First-principles data

Compound; Space group; Theory; Remark; Result
hexagonal SrIn2P2; P6_3/mmc; HSE06 + SOC; -; "ratio of a-axis electrical conductivity to relaxation time at 600 K without doping 6.8e-05 ×10¹⁸ per Ω m s; ratio of a-axis electrical conductivity to relaxation time at 900 K without doping 0.0045 ×10¹⁸ per Ω m s; intrinsic c-axis conductivity normalised by the relaxation time τ at 600 K 0.00015 ×10¹⁸ per Ω m s; intrinsic c-axis conductivity normalised by the relaxation time τ at 900 K 0.0090 ×10¹⁸ per Ω m s"
tetragonal Cu4TiTe4; I-42m; r2SCAN + SOC; The undoped crystal's own electrons and holes change the coefficient by 10 μV/K or more up to 10¹⁹ per cm³ at 900 K, and the second set's often at heavier doping and lower temperature too. Those values hang on the gap, and on giving electrons and holes the same relaxation time. r2SCAN usually makes a gap too narrow. HSE06 gives these bands a gap of 1.47 eV; "intrinsic σ/τ at 600 K 0.00065 ×10¹⁸ per Ω m s; intrinsic σ/τ at 900 K 0.030 ×10¹⁸ per Ω m s"
orthorhombic ScNiSi3; Cmmm; r2SCAN + SOC; The undoped crystal's own electrons and holes change the coefficient by 10 μV/K or more up to 10²¹ per cm³ at 300 K, up to 10²¹ at 600 K and up to 10²¹ at 900 K, and the second set's often at heavier doping and lower temperature too. Those values hang on the overlap, and on giving electrons and holes the same relaxation time; "intrinsic σ/τ at 300 K 350 ×10¹⁸ per Ω m s; intrinsic σ/τ at 600 K 350 ×10¹⁸ per Ω m s; intrinsic σ/τ at 900 K 340 ×10¹⁸ per Ω m s"
tetragonal KCdSb; P4/nmm; r2SCAN + SOC; The undoped crystal's own electrons and holes change the coefficient by 10 μV/K or more up to 10²⁰ per cm³ at 300 K, up to 10²⁰ at 600 K and up to 10²⁰ at 900 K, and the second set's often at heavier doping and lower temperature too. Those values, of which some even have their sign reversed, hang on the gap, and on giving electrons and holes the same relaxation time. r2SCAN usually makes a gap too narrow. HSE06 gives these bands a gap of 0.14 eV; "intrinsic σ/τ at 300 K 5.0 ×10¹⁸ per Ω m s; intrinsic σ/τ at 600 K 8.9 ×10¹⁸ per Ω m s; intrinsic σ/τ at 900 K 13 ×10¹⁸ per Ω m s"
monoclinic Au3P11; Cm; HSE06 + SOC; -; "intrinsic σ/τ at 600 K 0.00020 ×10¹⁸ per Ω m s; intrinsic σ/τ at 900 K 0.011 ×10¹⁸ per Ω m s"
tetragonal ordered Mg0.2Cd0.8Te; I-4m2; HSE06 + SOC; -; "ratio of a-axis electrical conductivity to relaxation time at 900 K without doping 0.00026 ×10¹⁸ per Ω m s; intrinsic c-axis conductivity normalised by the relaxation time τ at 900 K 0.00023 ×10¹⁸ per Ω m s"
monoclinic CuSnSbSe3; P2_1/m; r2SCAN + SOC; The undoped crystal's own electrons and holes change the coefficient by 10 μV/K or more up to 10¹⁹ per cm³ at 600 K and up to 10²⁰ at 900 K, and the second set's often at heavier doping and lower temperature too. Those values, of which some even have their sign reversed, hang on the gap, and on giving electrons and holes the same relaxation time. r2SCAN usually makes a gap too narrow. HSE06 gives these bands a gap of 0.66 eV; "intrinsic σ/τ at 300 K 0.0015 ×10¹⁸ per Ω m s; intrinsic σ/τ at 600 K 0.27 ×10¹⁸ per Ω m s; intrinsic σ/τ at 900 K 1.8 ×10¹⁸ per Ω m s"
hexagonal LiBaSb; P6_3/mmc; HSE06 + SOC; -; "intrinsic σ/τ at 600 K 0.00025 ×10¹⁸ per Ω m s; intrinsic σ/τ at 900 K 0.014 ×10¹⁸ per Ω m s"